Crystal & Space group & Theory & Theoretical energy band gap [eV] \\
\hline
Pt$_{5}$ZnP & P4/mmm & HSE06 & 0.00 \\
WCrSi$_{4}$C$_{6}$ & P3m1 & HSE06 & 0.00 \\